Calculated properties

According to G0W0 with spin-orbit coupling, Ba2SnTe3 (C2/c) has a calculated band gap Eg of 2.58 eV. According to r²SCAN+rVV10, Ti(CO3)2 (Pa-3) has a calculated min. direct gap of 2.64 eV. According to r²SCAN+rVV10, a neutral Zn-site vacancy (V_Zn) in defect chalcopyrite zinc gallium telluride (Zn-rich) has an E_form of 2.38 eV. According to r2SCAN, Sc₂AgIn (Fm-3m, no. 225) has an atomic volume of 21.3 Å3/atom. According to r2SCAN, HfZrW₄ (F-43m, no. 216) has a bulk elastic modulus of 227 GPa. According to r2SCAN, C14 Ti₂Ni₃Si has a bulk elastic modulus of 197 GPa. At the r²SCAN+rVV10 level, Cs8K8Pb15RhCl48 (P-1) (remark: the magnetic order is undecided) shows a net spin moment of 0.01 μ_B/atom. According to r2SCAN, Cu2GaAlS4 (I-4) has an electronic part of the relative permittivity at the r²SCAN level of 6.65. At the r2SCAN level, Sr2TaN3 (C2/c) shows a G of 41 GPa and an E of 104 GPa. According to r2SCAN, Tl₂F₅ (C2/c, no. 15) has a density ρ of 8.60 g/cm³, an energy relative to the most stable decomposition products of 69 meV/atom, an atomisation energy per atom of 3.18 eV/atom and a N(EF) of 0.17 per eV per atom. According to r²SCAN+rVV10, Sr₂CeTi₂O₇ (I4/mmm, no. 139) has an elongation of the equilibrium morphology of 1, an equilibrium morphology flatness of 1.34, a percentage of total facet area from the dominant form in the equilibrium morphology of 37 %, a weighted surface energy γ̄ (Wulff shape) of 1.24 J/m^2, a ΔEf (5 nm particle) of -3.334 eV/atom and a Wadell sphericity of the Wulff polyhedron of 0.90. According to r²SCAN+rVV10, the (130) surface of NaPb₃Te₄ (Cmmm, no. 65) has a surface energy of 0.41 J/m^2. When ZnO2 (Pa-3) is measured, the density is 5.6 g/cm³ (cubic, X-ray density, Z = 4). According to HSE06, pyrite-type zinc dioxide has a calculated min. direct gap of 4.64 eV, a density ρ of 5.55 g/cm³ and an energy relative to the most stable decomposition products of 255 meV/atom. At the r2SCAN level, the (301) surface of Ca₂SnGe₂ (P4/mbm, no. 127) shows a surface energy of 0.70 J/m^2. At the optB86b-vdW level, Al₂Te₅ (C2/m, no. 12) shows a formation energy from the elements of -0.31 eV/atom. According to the study of adsorption in HSE06+D4 (starting from r²SCAN's structures), the (110) surface of TiSnO₃ (I4/m, no. 87) has an adsorption energy E_ads of OH calculated using HSE06 with the D4 dispersion correction of 1.071 eV.